First-principles data

tetragonal SrTiO3 in I4/mcm, #140, molybdenum-on-titanium substitution, charge 0, spin 1, about C4h symmetry, nucleus: Ti with 6 O at 1.93 to 2.00 Å, 3.93 Å from the atom with the most spin, mean of 4 alike
functional: HSE06
remark: hardly checked against measurements for such a metal; much of the isotropic part may be the PAW potential's error; some of the distortion may be the host's own; the orbital term is left out, and may be large
A_iso(⁴⁷Ti): 1.07 MHz

4H-SiC, complex of an interstitial nitrogen atom and a titanium-on-silicon substitution, 4H polytype, charge +2, spin 1/2, on the quasi-cubic site of Si, about Cs symmetry, nucleus: Ti with 5 C at 1.96 to 2.79 Å, 1 N at 2.15 Å and 2 Si at 2.64 Å, part of the defect, 2.15 Å from the atom with the most spin
functional: DD-PBE0 on HSE06 geometries
remark: transition-metal guests' couplings missed their lab check
A_iso(⁴⁷Ti): 1.65 MHz
⁴⁷Ti anisotropic hyperfine coupling b (A∥ = a + 2b): 0.52 MHz

monoclinic HfO2 in P21/c, Ba on Hf's site next to Ti on Hf's site, charge -3, spin 1/2, about C1 symmetry, nucleus: Ti with 6 O at 1.83 to 2.24 Å, part of the defect and with the most spin
functional: r2SCAN on HSE06 geometries
remark: transition-metal guests' couplings missed their lab check; much of the isotropic part may be the PAW potential's error; the orbital term is left out, and may be large; in a test radical the isotropic part was over 25% off the all-electron value
A_iso(⁴⁷Ti): 32.4 MHz

magnesium oxide MgO, complex of a titanium-on-magnesium substitution and a boron-on-magnesium substitution, charge -1, spin 1, about Cs symmetry, nucleus: Ti with 6 O at 2.08 to 2.28 Å and 1 B at 2.17 Å, part of the defect and with the most spin
functional: r2SCAN on HSE06 geometries
remark: transition-metal guests' couplings missed their lab check; much of the isotropic part may be the PAW potential's error; the orbital term is left out, and may be large; in a test radical the isotropic part was over 25% off the all-electron value
A_iso(⁴⁷Ti): 13.5 MHz

rutile (TiO2), complex of a fluorine-on-oxygen substitution and a fluorine-on-oxygen substitution, charge 0, spin 1, about C2 symmetry, nucleus: Ti with 6 O at 1.87 to 2.03 Å, 2.87 Å from the atom with the most spin, mean of 2 alike
functional: DD-PBE0 on HSE06 geometries
remark: hardly checked against measurements for such a metal; much of the isotropic part may be the PAW potential's error; the orbital term is left out, and may be large
A_iso(⁴⁷Ti): 1.61 MHz

diamond-cubic Ge in Fd-3m, interstitial Ti, at the measured lattice, charge +1, spin 3/2, about Td symmetry, nucleus: Ti with 10 Ge at 2.57 to 2.88 Å, part of the defect and with the most spin
functional: HSE06
remark: transition-metal guests' couplings missed their lab check; much of the isotropic part may be the PAW potential's error; the orbital term is left out, and may be large
A_iso(⁴⁷Ti): 17.9 MHz

ordered Hf0.5Zr0.5O2 in Pc, #7, complex of an interstitial hydrogen atom and a titanium-on-hafnium substitution, polar orthorhombic phase, Hf and Zr in alternate (001) planes, charge -3, spin 1, about C1 symmetry, nucleus: Ti with 7 O at 2.18 to 2.42 Å, part of the defect and with the most spin
functional: DD-PBE0 on HSE06 geometries
remark: transition-metal guests' couplings missed their lab check; much of the isotropic part may be the PAW potential's error; the orbital term is left out, and may be large
A_iso(⁴⁷Ti): 39.6 MHz

baddeleyite (ZrO2), complex of a titanium-on-zirconium substitution and a scandium-on-zirconium substitution, charge 0, spin 1/2, about C1 symmetry, nucleus: Ti with 7 O at 1.81 to 2.44 Å, part of the defect, 4.21 Å from the atom with the most spin
functional: r2SCAN on HSE06 geometries
remark: transition-metal guests' couplings missed their lab check; a lower, rearranged state exists; in a test radical the isotropic part was over 25% off the all-electron value
A_iso(⁴⁷Ti): 0.14 MHz
⁴⁷Ti anisotropic hyperfine coupling b (A∥ = a + 2b): -0.04 MHz

aluminum nitride AlN, complex of a titanium-on-aluminum substitution and a lithium-on-aluminum substitution, charge 0, spin 1/2, about Cs symmetry, nucleus: Ti with 4 N at 1.84 to 1.93 Å, part of the defect, 4.97 Å from the atom with the most spin
functional: HSE06
remark: transition-metal guests' couplings missed their lab check
A_iso(⁴⁷Ti): -0.66 MHz
⁴⁷Ti anisotropic hyperfine coupling b (A∥ = a + 2b): -0.10 MHz